First-principles data

r2SCAN ΔSCF on r2SCAN+rVV10 geometries run on α-cristobalite SiO2(101) surface with 2.4 OSi(CH3)3 and 2.4 OH groups per nm², Br atom (bonded to Ti; one of 4 alike) of intact adsorbed TiBr4, coverage 0.61 × 10¹⁴ cm⁻² (remark: its lab check passed, but had no case like this; one of several forms of this termination) finished: core-level Br 3d5/2 binding energy (from the vacuum level of the adsorbate-free surface, calibrated to one measured line) = 74.11 eV
HSE06 ΔSCF on r2SCAN+rVV10 geometries run on Si(100)-(2×1) with two Br atoms per dimer, one at each end, surface Br atom (bonded to Al of the adsorbate; 2.7 Å above the adsorbate-free surface's top heavy atom) beside reacted AlMe3 (split into C2H6AlBr (with Br from the slab, with no bond to the surface) and CH3 (on Si)), coverage 0.85 × 10¹⁴ cm⁻² (remark: its lab check passed, but had no case like this; other products may be lower) finished: core-level Br 3d5/2 binding energy (from the vacuum level of the adsorbate-free surface, calibrated to one measured line) = 74.34 eV